crystal	system	theory	remark	result
S_O near the a-Al2O3/monolayer MoS2 interface	at a depth of 6.6 Å in amorphous Al2O3 from interface 1, 3-fold coordinated by Al	r2SCAN+rVV10	one site in one model; one charge is only metastable; the same calculation in HSE06 missed its lab check	E(+1/0) − E_v, 1L-MoS2 -0.34 eV
O at an interstitial site near the interface between the MoS2 monolayer and its amorphous HfO2 overlayer	0.2 Å into the monolayer MoS2 from interface 2, bonded to 1 Hf + 1 S at charge 0, bonded to 1 H + 2 Hf at charge -2	HSE06+D3(BJ)	one site in one model; the defect moves or rebonds away from this site; its depth differs with its charge; this method missed its lab check	E(0/-2) − E_v, 1L-MoS2 1.93 eV; depth of the (0/-2) trap level below the conduction band edge of monolayer MoS2 0.19 eV; (0/-2) charge transition level above the VBM of amorphous HfO2 2.84 eV; depth of the (0/-2) defect level below the conduction band edge of amorphous HfO2 2.71 eV
H at an interstitial site near the interface between the MoS2 monolayer and its amorphous SiO2 overlayer	7.7 Å deep in the amorphous SiO2 measured from interface #2, number of bonds: 1 to O for charge +1 e, 1 to Si for charge -1 e	HSE06+D3(BJ)	one site in one model; a metastable level; this method missed its lab check	E(0/-1) − E_v, 1L-MoS2 1.38 eV; depth of the (0/-1) trap level below the conduction band edge of monolayer MoS2 0.74 eV; (0/-1) charge transition level above the VBM of amorphous SiO2 4.11 eV; depth of the (0/-1) defect level below the conduction band edge of amorphous SiO2 3.36 eV